{"formula": "dissociation of adsorbed CH3CH2I into adsorbed CH3CHI and H on C6H6-precovered Mo(110) (1.7 C6H6 per nm²)", "case": "in-plane cell area 1.75 nm²", "xc": "harmonic transition-state theory on optB88-vdW//rev-vdW-DF2", "remark": "the same calculation in rev-vdW-DF2 missed its lab check on clean surfaces' barriers; any barrier to entering the layer is left out; only an estimate, as no saddle converged; may be too fast, as any rise to the separated fragments isn't counted; a reactant or product has no intact minimum; further bonds break past the saddle", "log10 of the reactive sticking coefficient at 300 °C, neglecting site blocking by the layer": 0.0}
{"formula": "the reaction Ru(CH2CHCH2)2(cod)* → Ru(CH2CHCH2)2* + cod* on Ru(0001) precovered with 10.1 H per nm²", "case": "1.59 nm² cell, cod: 1,5-cyclooctadiene", "xc": "harmonic transition-state theory on RPBE//rev-vdW-DF2", "remark": "the search may have missed a lower arrangement of the layer; DFT didn't follow the whole path; may be too fast, as any rise to the separated fragments isn't counted", "log10 of the reactive sticking coefficient at 300 °C, neglecting site blocking by the layer": -24.9}
{"formula": "dissociation step *RhCl(PF3)2 → *RhCl(PF3) + *PF3 on Si/Rh(211) with 4.5 Si atoms per nm² already on the surface", "case": "in-plane cell area 1.78 nm²", "xc": "harmonic transition-state theory on r²SCAN+rVV10//rev-vdW-DF2", "remark": "the same calculation in rev-vdW-DF2 missed its lab check on clean surfaces' barriers; no saddle, as the path falls straight to the products; the slab's lower magnetic state isn't used; may be too fast, as any rise to the separated fragments isn't counted; further bonds break past the saddle", "base-10 logarithm of the reactive sticking coefficient at 300 °C": 0.0}
{"formula": "reaction Ir(EtCp)(cod)* → Ir(cyclo[C(CHCH3)CHCHCHCH])(cod)* + H* on Ir(111) precovered with 5.6 CO per nm²", "case": "1.61 nm² cell, cod: 1,5-cyclooctadiene", "xc": "harmonic transition-state theory on optB88-vdW//rev-vdW-DF2", "remark": "the same calculation in rev-vdW-DF2 missed its lab check on clean surfaces' barriers; the barrier may be too high, as the path starts above the reactants' lowest state; any barrier to entering the layer is left out; only an estimate, as no saddle converged; may be too fast, as any rise to the separated fragments isn't counted", "log10 of the reactive sticking coefficient at 300 °C, neglecting site blocking by the layer": -0.5}
{"formula": "F transfer to the surface (RuF5* → RuF4* + F*) on the Al-terminated RuAl(100) slab with a preadsorbed Ru layer of 22.3 atoms nm⁻²", "case": "in-plane cell area 1.07 nm²", "xc": "harmonic transition-state theory on r²SCAN+rVV10//rev-vdW-DF2", "remark": "the same calculation in rev-vdW-DF2 missed its lab check on clean surfaces' barriers; the layer has a lower arrangement that the search missed; may include the slab's own magnetism; counts from the reactant's rearranged layer; the layer is metastable; may be too fast, as any rise to the separated fragments isn't counted; further bonds break past the saddle", "base-10 logarithm of the reactive sticking coefficient at 300 °C": 0.0}